First-principles data

ScF3(100) at its sixfold site, reaction Sc* + CO(g) → Sc(CO)* at a top Sc atom (originally bonded to 6 F), 1.62 nm² cell | ωB97M-V//r2SCAN+rVV10 (remark: not checked against measurements; a state may be metastable) | reaction energy of the ligand's uptake: -0.38 eV
SiH2I2 adsorbed on bare hexagonal La2O3(0001), coverage 0.83 per nm², intact | ωB97M-V//r2SCAN+rVV10 (remark: not checked against measurements; at best metastable, as a reacted form is lower in r2SCAN+rVV10) | ΔE_ads (negative means binding): -1.44 eV
2H-AlN, S–Li complex (S(N)–Li(Al)), charge +2, spin 3/2, about C3v symmetry, nucleus: N with 4 Al at 1.85 to 1.90 Å, 2.95 Å from the atom with the most spin, mean of 6 alike | PBEsol on HSE06 geometries (remark: the ground state is unsure) | isotropic hyperfine parameter A_iso of ¹⁴N: 0.15 MHz | nitrogen-14 anisotropic hyperfine parameter (A∥ − a)/2: 0.51 MHz | ¹⁴N quadrupole coupling constant e²qQ/h: -0.05 MHz | net spin within the atom's Voronoi cell: 0.027 electrons
the aqueous cleavage of the Si-O bond of Si(OH)3-OSO2OH (a cluster model of SiO2 in sulfuric acid) by OH⁻ with N(CH3)4⁺, 3 further explicit waters, etchant at 1 mol/L, its parts already together, associative path | ωB97M-V/SMD//B3LYP-D4 (remark: this method missed its lab check; no saddle was found, so a constrained structure stands in for it) | ΔG_TS2 (Si-O breaking + H transfer, T = 25 °C, relative to the free reactants): -99.6 kJ mol⁻¹
polar orthorhombic (Pca21) ZrO2 with In on 6.25% of the cation sites and compensating vacancies on 1.56% of the O sites, (111) film at -2% biaxial strain, one quasi-random Zr30In2O63 cell, uniform polarization reversal through the tetragonal structure | HSE06 on r2SCAN+rVV10 geometries | theoretical band-gap energy (at the transition state): 4.81 eV
gaseous GaMe2(hmds), name: (bis(trimethylsilyl)amido)dimethylgallium | ωB97X-D3(BJ) | ZPE: 8.235 eV
V_O–Cl complex near the Al2SiO5/GaN(0001) interface, interface 1 between GaN (Ga face, (0001)) and amorphous Al2SiO5, 0.8 Å into the Al2SiO5 | DFT-HSE06 (remark: one site in one model) | net spin magnetic moment in charge state +1: 0.00 Bohr magnetons | closest-neighbor bond length of the Cl atom, to Ga, charge state +1: 2.177 Å | Q(Cl) from IAO analysis, charge state +1: -0.08 e
H-Ge(111) surface with each top Ge atom singly terminated, etch step (*Ge)GeF3 + H2O(g) → *GeH + GeF3(OH)(g) (H2O breaking the last Ge-Ge back bond; once the site has reacted with 2 HF), simulation cell of 1.25 nm² | r2SCAN+rVV10 (remark: its k-points omit Γ, so the gap may be too wide) | theoretical pre-reaction bandgap of the thin slab with surface states: 1.46 eV